r²SCAN+rVV10 gives the reaction MoCl5 → MoCl4* + Cl* (dissociative adsorption) on clean (111) surface of Pd (1.05 nm² simulation cell) (remark: this method missed its lab check on barriers; r2SCAN+rVV10's magnetism here may be an artefact) an activation barrier relative to the adsorbed state of 0.13 eV, an apparent activation energy (TS relative to the separated reactants) of -3.78 eV and a barrier for the reverse reaction of 0.19 eV.

PBEsol ΔSCF on r²SCAN+rVV10 geometries predicts that an N atom (in a molecule with no bond to the surface; bonded to 3 C; accepting an H bond from O) of intact adsorbed NMe3 on Si(100)-(2×1), with one OH and one H on each dimer, and every OH on the same side of the row (coverage 0.85 per nm²) (remark: the surface is metastable, as it has a lower form) has a N 1s binding energy (referenced to the vacuum level of the adsorbate-free surface, calibrated to one measured line) of 404.67 eV.

ωB97M-V/C-PCM//B3LYP-D4 gives the aqueous cleavage of the Si-O bond of Si(CH=CH2)(CH3)2-OSiH3 (a cluster model of a silylated oxide or low-k film) by water (helped by H3PO4) (explicit solvation by 3 further H2O, 1 mol dm⁻³ etchant, by an associative mechanism) (remark: this method missed its lab check) a Gibbs free energy of the reactant complex relative to the separated reactants at 25 °C of 27.7 kJ mol⁻¹, a Gibbs free energy of the first transition state (Si-O bond formation and 2 H transfers) relative to the separated reactants at 25 °C of 117.4 kJ mol⁻¹, a ΔG(INT) vs. separated reactants (adduct, 25 °C) of 115.2 kJ mol⁻¹ and a ΔG of the product complex vs. separated reactants (25 °C) of 40.6 kJ mol⁻¹.

HISS + one-dimensional multiphonon theory with HSE06 coupling gives Ge on the Si site complexed with a C-site vacancy in 4H-silicon carbide [P6<sub>3</sub>mc, no. 186] (at the h site of Si and the k site of C, spin moment 1 μB in charge state +1 and 0 μB in charge state 0) (remark: a lower electronic state was found; such values missed their lab check badly, and real capture can be far faster) a hole capture cross-section σ<sub>p</sub> at 300 K via direct multiphonon emission, defect charge q = 0 before capture of 6.6e-20 cm².

r2SCAN predicts that Pd on the Zr site in zirconium disilicide [Cmcm, no. 63] (element-rich limits at μ<sub>i</sub> = μ<sub>i</sub>(pure element) or where a vacancy formation energy reaches zero, other compounds neglected) (remark: not checked against measurements) has a dissolution energy of Pd from bulk Pd (Zr-rich) of 2.20 eV and a dissolution energy of Pd from bulk Pd (Si-rich) of 0.61 eV.

HSE06 at r²SCAN's lattice predicts that Al on the La site complexed with Zr on the La site in A-lanthana (charge -1, C1 symmetry, local vibrational mode: the 2nd highest of 4 found about its light atoms) (remark: its lab check passed, but had no case like this) has a harm. freq. of 682 cm⁻¹.

r²SCAN+rVV10 + harmonic transition-state theory on rescaled r²SCAN geometries and vibrations predicts that F hopping between interstitial positions in niobium monocarbide [Fm-3m, no. 225] (in its equilibrium configuration F kicks out a host C atom and occupies its site) (remark: not checked against measurements; one saddle of the network is mostly a move of host atoms, with an assumed prefactor; most of the impurity would be trapped at vacancies, so a measured diffusivity would be lower) has a log₁₀ D (D in m²/s) at 100 °C of -36.3, a log₁₀ D (D in m²/s) at 400 °C of -23.9, a log₁₀ D (D in m²/s) at 800 °C of -18.1, an activation energy for diffusion from the Arrhenius slope at 400 °C of 2.06 eV and a log₁₀[D₀/(m² s⁻¹)] at 400 °C of -8.5.

r²SCAN+rVV10 gives the reaction O-H* + O-B(OH)2* → (O)2B(OH)* + H2O (condensation; following O-H* + BCl3 → O-BCl2* + HCl and then O-BCl2* + H2O → O-BCl(OH)* + HCl and then O-BCl(OH)* + H2O → O-B(OH)2* + HCl; the grafted B is bonded to one O of the surface) on amorphous SiO2 with 4.1 OH per nm² (1.45 nm² cell) (remark: one patch of a glass that a learned potential made) a new B-O bond length in the product of 1.37 Å.